DFT results

| Formula | Space group | System | Method | EA [eV] |
|---|---|---|---|---|
| cubic Ag₂O | Pn3̄m, cubic | (111)-oriented surface, 10.9 Å thick film | PBE+D3(BJ) | 4.66 |